Mo3Si (100) (Pm-3n, no. 223), outer planes as cut: Mo2Si/Mo/Mo2Si/Mo at depths of 0.0/1.2/2.4/3.7 Å by RPBE//rev-vdW-DF2 (remark: not checked against measurements) → surface energy per unit area (at mid-range chemical potentials) 2.17 J m⁻²
CoSi2, (375) surface, fluorite structure, unreconstructed, terrace ending in a whole Si-Co-Si layer, vicinal to (111), lowest-energy edge termination in PBEsol at midway chemical potentials, whose least coordinated atom is Si with 5 neighbours, with 1 more Si atom per period than the crystal and its terraces would have by DFT (PBEsol) (remark: not checked against measurements) → surface energy per unit area (chemical potentials midway between the pure elements' limits) 2.00 J m⁻²